r2SCAN run on Cs4SnPb3Br12 (space group Im-3m) finished: volume = 41.3 Å³/atom
PBEsol run on AlNbO4 (space group Cmc21) finished: volume = 11.9 Å³/atom